Calculated properties

the reaction Ni(CH2CHCH2)(Cp)* → Ni(cyclo[CCHCHCHCH])(CH2CHCH2)* + H* on Ni-terminated δ-Ni2Si(100) (axes b < a < c) precovered with 3.8 Cl per nm², 1.05 nm² cell / harmonic transition-state theory on rev-vdW-DF2 (remark: this method missed its lab check on clean surfaces' barriers; the layer rearranges into a higher form than its reference, and a lower one may exist; may be too fast, as any rise to the separated fragments isn't counted) / decadic logarithm of the forward rate coefficient in s⁻¹ at 200 °C: 0.7 / decadic logarithm of the forward rate coefficient in s⁻¹ at 300 °C: 2.9 / decadic logarithm of the forward rate coefficient in s⁻¹ at 400 °C: 4.5 / log10 of the reactive sticking probability at 300 °C, assuming no blocking by the layer: 0.0
amorphous Ga-Zn-O with Ga:Zn = 2:1, O atom (bonded to 2 Ga and 1 Zn; 3.02 Å from the defect) at interstitial H (charge +1; as a hydroxyl; nearest metals Ga at 2.3 Å, Zn at 2.5 Å, Zn at 2.5 Å, Ga at 2.9 Å and Ga at 3.1 Å) / HSE06 on r²SCAN geometries (remark: such values missed their lab check; a learned potential made the glass) / ¹⁷O NMR quadrupolar coupling parameter C_Q: 5.44 MHz
wurtzite GaN, S–Mn defect pair (S_N–Mn_Ga), charge 0, spin 5/2, about Cs symmetry, nucleus: Ga with 4 N at 1.90 to 1.96 Å, 3.22 Å from the atom with the most spin, mean of 2 alike / r²SCAN on HSE06 geometries / ⁶⁹Ga quadrupole coupling constant: -11.5 MHz / net unpaired spin inside the atomic Voronoi polyhedron: 0.012 electrons
Al/H co-doped o-HfO2 (nonpolar Pbcn, Al on 3.12% of cation sites, H on 1.56% of anion sites), stress-free, one quasi-random Hf31AlO63H cell / r²SCAN+rVV10 / effective number of nearest neighbors of H: 2.6 / average bond length of H: 2.175 Å
cubic diamond (C), substitutional vanadium impurity, charge -1, spin 1, about Td symmetry, nucleus: C with 4 C at 1.53 to 1.55 Å, 4.38 Å from the atom with the most spin, mean of 12 alike / HSE06 / ¹³C hyperfine tensor eigenvalue with the smallest absolute value: 0.40 MHz / A(¹³C) principal value (second largest in magnitude): 0.44 MHz / largest-magnitude principal value of the ¹³C hyperfine tensor: 1.08 MHz / part of the ¹³C hyperfine constant a_iso due to core-electron spin polarization: 0.01 MHz
adsorbate-free rutile TiO2(110), recoil ejection of Ti from the surface, kick along the outward normal to the Ti atom, which has 5 Ti-O bonds to the surface and lies 1.44 Å below the highest atom, 1.15 nm² cell at 0 K / r²SCAN molecular dynamics (remark: not checked against measurements; the free atom's calculated spin isn't the real one's; from the kinematics of one elastic head-on hit from behind, so not a sputtering threshold) / incident He ion energy Ei at which T_max reaches the recoil threshold: 93.4 eV / incident Ne ion energy Ei at which T_max reaches the recoil threshold: 31.9 eV / incident Ar ion energy Ei at which T_max reaches the recoil threshold: 26.8 eV / incident Kr ion energy Ei at which T_max reaches the recoil threshold: 28.7 eV / incident Xe ion energy Ei at which T_max reaches the recoil threshold: 34.0 eV / minimum electron kinetic energy needed to reach the recoil threshold: 413 keV
α-AlF3(01-12) with one added AlF3 unit, reaction Al(OiPr)2* + F* + iPrOH(g) → Al(OiPr)3* + HF(g) at the added Al atom (originally bonded to 5 F), 1.92 nm² cell / r²SCAN+rVV10 (remark: not checked against measurements) / ΔE of ligand uptake: 0.29 eV
bare Mo(110) surface, loss peak (mostly the bend of CH bonded to two C and two Mo) in the infrared difference spectrum (after less before, reacting groups only, field normal to the surface, 20 cm-1 line width) of the step C5H5* → C5H4* + H* (earlier: Cp is adsorbed alone), 1.1 nm² cell / r²SCAN+rVV10 (remark: not checked against measurements; the product may have lower forms) / magnitude of the negative IR difference peak per cell, as the intensity of one line of equal height: 2.4 km/mol
the reaction CH3N(CH)CH3* → CH3N(CH)CH2* + H* on Al/Ru-terminated RuAl(110) / RPBE//rev-vdW-DF2 / Ea from the adsorbed reactant: 0.54 eV
aqueous deprotonation step [Au(C2O4)(H2O)]⁻ → [Au(C2O4)(OH)]²⁻ + H⁺, ligand, in any protonation state: oxalate / r²SCAN-D4/SMD//B3LYP-D4 with no outer waters and a literature proton hydration energy (remark: the same calculation in ωB97M-V/SMD missed its lab check; the method's mean absolute error on like measurements is 4.0 log units) / acid dissociation exponent at 25 °C: 4.4
Y-doped wurtzite Al0.67Sc0.33N with Y on 16.7% of cation sites, (0001) film at -2% biaxial strain, one quasi-random Al24Sc16Y8N48 cell, uniform polarization reversal through the layered hexagonal structure / PBEsol (remark: the same calculation in r2SCAN+rVV10 missed its lab check; real films switch at far lower fields) / forward-switching intrinsic Ec, from the steepest gradient of the energy–polarization path: 30.5 MV/cm / intrinsic switching field from the maximum slope of the energy path, backward: 30.3 MV/cm
Br-covered W(110) at a coverage of 10.6 Br atoms/nm², starting from the clean surface, reaction Br(g) → Br(surface), 0.85 nm² cell / rev-vdW-DF2//r²SCAN+rVV10 (remark: r2SCAN+rVV10 missed its lab check) / average reaction energy from zero to this coverage: -3.19 eV
ordered Hf0.5Zr0.5O2 in Pc, Ga–Ga defect pair (Ga_Hf–Ga_Hf), polar orthorhombic phase, Hf and Zr in alternate (001) planes, charge -1, spin 1/2, about C1 symmetry, nucleus: O with 1 Ga at 1.90 Å and 1 Zr at 2.19 Å, with the most spin / HSE06 (remark: this charge is never the stable one) / ¹⁷O isotropic hyperfine coupling constant: -46.3 MHz / uniaxial hyperfine constant b of the oxygen-17 nucleus (A∥ = a + 2b): -110 MHz / quadrupolar coupling constant χ of oxygen-17: -11.4 MHz / quadrupole asymmetry parameter: 0.67 / net unpaired spin inside the atomic Voronoi polyhedron: 0.710 electrons / site-projected net spin of s character (PAW sphere): 0.011 electrons
diamond-cubic Ge, H–vacancy defect pair (H_i–V_Ge), at the measured lattice, charge -2, spin 1/2, about Cs symmetry, nucleus: Ge with 4 Ge at 2.45 to 2.46 Å, 4.27 Å from the atom with the most spin, mean of 2 alike / DD-PBE0 on HSE06 geometries (remark: probably depends on the cell's size; sensitive to the k-mesh; the isotropic part lacks core polarization) / ⁷³Ge Fermi contact hyperfine interaction: -3.60 MHz / ⁷³Ge anisotropic hf coupling A_aniso (A∥ = A_iso + 2A_aniso): -1.18 MHz
(CH3)2NNH2* dissociation to CH3N(CH2)NH2* and H* on Ru(0001) with 1.9 preadsorbed methylcyclopentadienyl groups per nm², 1.59 nm² cell / optB88-vdW//rev-vdW-DF2 (remark: the same calculation in rev-vdW-DF2 missed its lab check on clean surfaces' barriers; the clean surface's cell may differ in width) / coverage-induced shift of the transition-state energy from its clean-surface value, both relative to the gas phase: 0.52 eV
wurtzite AlN, Cl atom occupying a N lattice site (Cl_N), net spin 1 μB at charge +1 and 0 μB at charge 0, in a metastable form at charge 0 / DD-r²SCAN (remark: such values missed their lab check) / energy released on relaxing charge state +1 from the equilibrium geometry of charge state 0 to its own: 1.23 eV / mean number of phonons emitted (Huang–Rhys factor) on relaxing in charge state +1 from the charge 0 geometry: 19 / effective mode energy in charge state +1, one-dimensional +1/0 configuration coordinate: 61 meV / energy released on relaxing charge state 0 from the equilibrium geometry of charge state +1 to its own: 1.00 eV / mean number of phonons emitted (Huang–Rhys factor) on relaxing in charge state 0 from the charge +1 geometry: 14 / effective mode energy in charge state 0, one-dimensional +1/0 configuration coordinate: 63 meV
ScAl in Pm-3m, free-standing 1.36 nm diameter [110] nanowire, 36 atoms per repeat, as Al18Sc18, 300 K, current along the wire / r2SCAN (remark: not checked against measurements; magnetic here, unlike the bulk, perhaps spuriously; functionals differ widely on its moments) / G_ball (ΔEF = -0.2 eV): 3.74 G₀ / G_ball (ΔEF = -0.1 eV): 3.86 G₀ / G_ball (ΔEF = +0.1 eV): 2.68 G₀ / G_ball (ΔEF = +0.2 eV): 2.85 G₀
α-cristobalite SiO2(101) slab bearing 4.9 single silanols (≡Si-OH) per square nanometer of surface, band of the rock of CH3 bonded to Si (mixed with the motion of the slab's own bonds; the 3rd highest in wavenumber of 3 such; one mode per cell) at the reacting site after the step O-H* + SiMe3(NMe2) → O-SiMe3* + HNMe2, 1.6 nm² cell / r²SCAN+rVV10 (remark: the product may have lower forms; less sure, as it couples to atoms that were held) / weight of the assigned motion in the band: 50 %
monoclinic ZrO2, Ag atom occupying a Zr lattice site (Ag_Zr), charge +2, spin 1/2, about C1 symmetry, nucleus: Ag with 6 O at 1.96 to 2.10 Å, part of the defect, 2.87 Å from the atom with the most spin / DD-PBE0 on HSE06 geometries (remark: transition-metal guests' couplings missed their lab check; a lower, rearranged state exists) / isotropic hyperfine coupling constant of ¹⁰⁷Ag: 2.77 MHz / anisotropic ¹⁰⁷Ag hyperfine constant b (A∥ = a + 2b): -0.21 MHz
CdTe:Al (F-43m, N_Al = 2.3×10²⁰ cm⁻³, 1.56% of Cd sites), periodic array of neutral dopants, at the undoped r2SCAN+rVV10 lattice, no spin-orbit coupling / r2SCAN (remark: the same calculation in HSE06 missed its lab check) / EF relative to the VB edge: 1.951 eV / shift of the absorption edge to higher energy: 0.815 eV / optical effective mass of electrons m*_opt: 0.278 m_0 / bare plasma energy: 1.06 eV
zinc blende InP, vanadium atom occupying an In lattice site, in its lowest form at each charge / DD-r²SCAN / Ω_rel at q = 0: -9.8 Å^3 / biaxial strain coefficient of the formation energy, (001) plane, tensile strain positive, charge state q = 0: 39 meV/% / strain derivative of the defect formation energy under uniaxial tension along [110], charge state 0: 19 meV/%
(Li, Ta)-codoped w-GaN with Li on 4.17% and Ta on 4.17% of cation sites, stress-free, one quasi-random Ga44Li2Ta2N48 cell / HSE06 on r²SCAN+rVV10 geometries (remark: this method missed its lab check) / calculated electronic band gap (counting any defect levels): 3.0 eV
CHNH* dissociating to HCN* + H* on Al/Cu-terminated η2-CuAl(001) (b < c < a) / r²SCAN+rVV10//rev-vdW-DF2 (remark: the same calculation in rev-vdW-DF2 missed its lab check) / Ea from the adsorbed reactant: 1.88 eV
gaseous TiCp(NH2), name: amido(cyclopentadienyl)titanium / binary-encounter-Bethe (BEB) theory on G0W0 levels//ωB97X-D3(BJ) (remark: not checked against measurements) / total EI cross section (50 eV): 19.0 Å² / total EI cross section (70 eV): 19.8 Å² / total EI cross section (100 eV): 19.2 Å² / total EI cross section (200 eV): 15.2 Å² / total EI cross section (500 eV): 8.96 Å² / total EI cross section (1000 eV): 5.43 Å²